Calculated properties

Compound & Symmetry & System & Theory & Remark & Result \\
\hline
GaAs & F$\bar{4}$3m & phosphorus on the arsenic sublattice at the Ga-core 90° Shockley partial dislocation, Burgers vector 1/6⟨112⟩, line along ⟨110⟩, glide plane (111), core structure: glide set, with the double-period reconstruction, one defect per 16.0 Å of line & r2SCAN & this method missed its lab check in Si & binding energy to the dislocation in charge state 0 (positive = attractive) 0.10 eV \\
Si & Fd-3m & Se on Si's site at the perfect screw dislocation, Burgers vector 1/2⟨110⟩, line along ⟨110⟩, core structure: glide set, reconstructed with a double period, one defect per 15.4 Å of line & HSE06 on r²SCAN geometries & the same calculation in r2SCAN missed its lab check; the clean core has a lower form, which was corrected for & binding energy to the dislocation in charge state +1 (positive = attractive) 1.04 eV; binding energy to the dislocation in charge state 0 (positive = attractive) 1.35 eV \\